Computed values

## InAgSn8 (space group #21)
MACE-MPA-0 (machine-learned potential) results
formation energy per atom: 0.05 eV atom⁻¹

## TaNi6Sn (space group #123), +2% biaxial strain in the (110) plane
LDA results
near-Fermi-level density of states (DOS, window half-width ≈ 0.2 eV): 0.604 states/eV per atom

## ZnCu3 (space group #225)
LDA results
near-Fermi-level density of states (DOS, window half-width ≈ 0.2 eV): 0.291 states/eV per atom
Fermi-surface average of v_F: 11.68 10⁵ m/s

## Mg4RhPd2Au (space group #166), +1% uniaxial strain along [0001]
HISS+SOC results
calculated E_g: 0.00 eV

## AlBN2 (space group #6), +1% uniaxial strain along [100]
r2SCAN+rVV10 results
minimum optical phonon frequency ω_min at the Γ point (imaginary modes negative): 285.0 cm^-1

## HfTa2O4 (space group #141)
LDA results
remark: doubtful
near-Fermi-level density of states (DOS, window half-width ≈ 0.4 eV): 0.365 states/eV per atom

## GaPS2Se2 (space group #5)
LDA results
remark: doubtful: it includes the strain energy of another functional's geometry
formation energy per atom: -0.36 eV atom⁻¹

## HfZrTiTeS5 (space group #1)
HSEsol+SOC results
calculated E_g: 0.81 eV

## In2PtAg (space group #123)
r2SCAN results
volume: 18.9 Å³/atom

## RbMg4As3 (space group #123)
PET-OMat-S (machine-learned potential) results
remark: without LO-TO splitting
top zone-centre optical mode: 297 cm^-1

## Al3BN2P2 (space group #156)
MACE-MPA-0 (machine-learned potential) results
B_0: 118 GPa

## CoPdAgIn (space group Pmmm)
v2-sregTM results
magnetic moment: 0.40 μ_B/atom

## LiTl (space group Pm-3m)
r2SCAN results
near-Fermi-level density of states (DOS, window half-width ≈ 0.2 eV): 0.323 states/eV per atom
Fermi-surface average of v_F: 13.74 10⁵ m/s

## AlBP2 (space group #160)
r2SCAN results
volume: 16.0 Å³/atom

## PdAg3Zn4 (space group #123)
HSE06 results
volume: 15.6 Å³/atom

## Zr3S2Se4 (space group #156), on the lattice of Ti3S2Se4
sX-LDA results
calculated E_g: 0.00 eV

## Ra4TeSeF4 (space group #65)
PBEsol results
volume: 26.9 Å³/atom

## RhCo2Sn (space group #123)
MACE-MPA-0 (machine-learned potential) results
volume: 14.0 Å³/atom

## La2Se3S (space group #44)
MN12-L results
effective mass of electrons: 0.66 m_0

## ScInN2 (space group #164)
GW (G₀W₀@HSE06) results
calculated E_g: 1.89 eV

## PdCu2Sn2 (space group #187)
PBEsol results
volume: 17.7 Å³/atom

## AuAl (space group #129)
HSE06 results
near-Fermi-level density of states (DOS, window half-width ≈ 0.4 eV): 0.251 states/eV per atom

## ZrNiCuSi2 (space group #119), +2.4% uniaxial strain along [100]
r2SCAN+rVV10 results
near-Fermi-level density of states (DOS, window half-width ≈ 0.2 eV): 0.264 states/eV per atom

## NbAl (space group #227)
PBEsol results
remark: without LO-TO splitting
top zone-centre optical mode: 315 cm^-1

## rock-salt radium sulfide
r2SCAN results
mass per unit volume: 5.902 g cm⁻³
average nearest-neighbor distance ⟨d_NN⟩: 3.311 angstrom
a-axis lattice constant: 6.622 angstrom
average S-site bond length (6 nearest neighbors): 3.311 angstrom
measured: density 6.03 g/cm³, a = 6.575 Å

## ZrCuIn (space group P63mc)
r2SCAN results
remark: without LO-TO splitting
top zone-centre optical mode: 215 cm^-1

## Cs2Na2Cd2Te3Se (space group #5)
r2SCAN results
static ε_r: 11.1

## InAlAsSb (space group Pmm2), -1.2% uniaxial strain along [010]
BEEF-vdW results
total energy per atom referenced to zero strain: 0.970 meV/atom
uniaxial stress (+ tensile, − compressive): -0.844 GPa

## RbCdP (space group #187)
PET-OMat-S (machine-learned potential) results
shear modulus (VRH average): 17.06 GPa
Young's modulus (Voigt–Reuss–Hill average): 42.28 GPa
c11: 76.32 GPa
c12: 25.36 GPa
c13: 6.33 GPa
c33: 37.07 GPa

## Br3F (space group #36), at 4 GPa
r2SCAN+D4 results
volume: 22.7 Å³/atom

## AuIrO2 (space group #194)
LDA+U results
B_0: 219 GPa

## TaPt2 (space group #63), +1.5% shear strain between [001] and [100]
r2SCAN results
minimum optical phonon frequency ω_min at the Γ point (imaginary modes negative): 50.20 cm^-1